Computed values

HSE06 on r²SCAN+rVV10 geometries gives a bilayer of GaSe-type GaInSe2 (Se-Ga-In-Se from the bottom) on ZrSe2 in AbC BaaB stacking (sites lettered from the bottom, anions in capitals, strained to a common lattice) (remark: not checked against measurements) a computed energy gap of 1.19 eV. HSE06 ΔSCF on r²SCAN geometries gives an O atom (neighbours Ga at 1.83 Å (which has 4 O), Ga at 1.96 Å (4 O), Zn at 1.98 Å (4 O); 2.56 Å from the defect) at an O vacancy holding one H (charge +1; as H on metal; the missing O was bonded to 2 Ga and 1 Zn; nearest metals Zn at 1.6 Å, Ga at 1.7 Å, Ga at 3.1 Å, Ga at 3.1 Å and Ga at 3.3 Å) in amorphous In-Ga-Zn oxide (In:Ga:Zn = 1:4:1) (remark: not checked against measurements; a learned potential made the glass; without the cell's charged background, about 0.2 eV higher per unit of positive charge) an O 1s chemical shift in binding energy, referenced to the average of all O sites in the defect-free film of -0.45 eV. r²SCAN on HSE06 geometries gives the complex formed by substitutional C and substitutional Bi in Ge (at the measured lattice, charge 0, spin 1/2, about C3v symmetry, nucleus: Ge with 4 Ge at 2.45 Å, 8.37 Å from the atom with the most spin, mean of 3 alike) a Voronoi atomic spin population ρ of 0.015 electrons. optB86b-vdW on r²SCAN geometries predicts that vacancy-mediated migration of Ir in MoSi₂ [I4/mmm] (starting from Ir on Si's site and a vacancy of Si, whose lowest pair has Ir moved to Mo's site, rich limits set by the pure elements or spontaneous vacancies, ignoring other compounds) (remark: the same calculation in r2SCAN missed its lab check; may not be converged with the cell's size; an upper bound; diffusion in real samples may be far faster) has a diffusion activation energy at the equilibrium vacancy concentration under Mo-rich conditions of 1.63 eV and a diffusion activation energy at the equilibrium vacancy concentration under Si-rich conditions of 2.31 eV. PW6B95-D3(BJ)//ωB97X-D3(BJ) predicts that the vapor-phase conversion of RuOF₄ and SiH₂I₂ into RuOF₃I and SiH₂FI by exchange of ligands (remark: not checked against measurements) has an enthalpy of reaction at 298 K of -137.0 kJ/mol. B3LYP-D4/C-PCM predicts that the second transition state in the aqueous cleavage of the Si-O bond of Si(CH3)(OH)2-OSiH3 (a cluster model of a low-k organosilicate) by water (4 further explicit waters, in pure water, associative path; at this point: Si-O breaks and H transfer) has a Si–O(leaving group) distance of 1.980 angstrom and an imaginary frequency (absolute value) of 546 1/cm. G0W0@ωB97X-D3(BJ)//ωB97X-D3(BJ) gives gaseous GaMe2(dmae) (name: (2-dimethylaminoethoxo)dimethylgallium) (remark: not checked against measurements) a BE of occupied level 8 (levels counted from the highest, degeneracies grouped) of 13.4 eV, a BE of occupied level 9 (levels counted from the highest, degeneracies grouped) of 14.1 eV, a BE of occupied level 10 (levels counted from the highest, degeneracies grouped) of 14.4 eV, a BE of occupied level 11 (levels counted from the highest, degeneracies grouped) of 14.8 eV, a BE of occupied level 12 (levels counted from the highest, degeneracies grouped) of 15.4 eV and a BE of occupied level 13 (levels counted from the highest, degeneracies grouped) of 16.5 eV. HSE06 on r²SCAN geometries gives an O atom (bonded to 4 In; 3.88 Å from the defect) at interstitial H (charge -1; as a hydroxyl; nearest metals In at 2.4 Å, In at 2.6 Å, Zn at 2.7 Å, Zn at 2.7 Å and In at 2.8 Å) in amorphous indium-zinc oxide (2:1 In:Zn) (remark: such values missed their lab check; a learned potential made the glass; it may ionize in a larger cell; metals trap two of the electrons, and in HSE06 such forms are almost never as stable as charge +1) an oxygen-17 quadrupolar coupling C_Q of 1.85 MHz. ωB97M-V//ωB97X-D3(BJ) gives vapor-phase SiHCl insertion into a bond of Sn(CH₃)₄ producing Sn(SiHClCH₃)(CH₃)₃ an enthalpy of reaction at 298 K of -223.1 kJ/mol, a ΔG_r at 1 bar and 100 °C of -167.3 kJ/mol, a ΔG_r at 1 bar and 200 °C of -151.6 kJ/mol, a ΔG_r at 1 bar and 300 °C of -136.0 kJ/mol and a ΔG_r at 1 bar and 400 °C of -120.3 kJ/mol. LAK on r²SCAN geometries gives a Zn atom (bonded to 5 O; 3.98 Å from the defect) at interstitial H (charge -1; as H on metal; nearest metals Ga at 1.6 Å, Zn at 2.1 Å, In at 2.8 Å, Zn at 3.0 Å and Zn at 3.2 Å) in a-InGaZnO (In:Ga:Zn = 1:2:1) (remark: such values missed their lab check; a learned potential made the glass; usually not the lowest form at this charge) a nuclear quadrupole coupling constant C_Q of ⁶⁷Zn of -25.0 MHz. RPBE on r²SCAN geometries gives Zr migration by the vacancy mechanism in Ni2Si [Pnma] (on Ni's site, paired with a vacancy of Ni, axes b < a < c) (remark: not checked against measurements) a binding energy of the solute–vacancy pair (positive values mean binding) of 0.37 eV. RPBE predicts that Ti substituting for Co at the Σ11 (113)[1-10] symmetric tilt grain boundary in fluorite CoSi2 (one solute atom per 0.94 nm²) (remark: not checked against measurements; the solute relaxes over 1 Å off that site) has a segregation energy from its most stable form, off the lattice sites beside an empty Co site, in bulk CoSi2 (negative if bound) (most stable site) of -1.10 eV. LAK on r²SCAN geometries gives an O atom (bonded to 4 In; 2.73 Å from the defect) at an O vacancy holding one H (charge +1; as H on metal; the missing O was bonded to 3 In and 1 Zn; nearest metals In at 2.1 Å, In at 2.2 Å, In at 2.6 Å, Zn at 3.3 Å and In at 3.4 Å) in amorphous indium-zinc oxide (5:1 In:Zn) (remark: such values missed their lab check; a learned potential made the glass) an oxygen-17 quadrupolar coupling C_Q of 1.67 MHz. DD-RSH-CAM gives B in an interstitial position in Dy₂O₃ [Ia3̄] (remark: a lower state may be missing; a charge may not be stable; this method missed its lab check) a lowest stable charge state of -3 e. PBEsol ΔSCF on r²SCAN+rVV10 geometries gives a C atom (bonded to 3 C and Sr; one of 10 alike) of intact adsorbed Sr(C5Me5)2 on α-cristobalite SiO₂ (101) with silanol number α_OH = 4.9 nm⁻² (single silanols) (coverage 0.61 per nm²) (remark: its lab check passed, but had no case like this; at best metastable, as a reacted form is lower) an E_B(C 1s) (adsorbate-free surface E_vac = 0, calibrated to one experimental line) of 288.26 eV. HSE06 + a hydrogenic model with r²SCAN's band mass predicts that Be on Bi's site in BiSbTe3 [P2/m] (an ordered alloy) (remark: an unsure finite-size correction; spin-orbit coupling matters here, and is left out; this method missed its lab check) has an acceptor level (0/-1) above E_v of 0.00 eV and an acceptor level (0/-1) below E_c of 0.63 eV.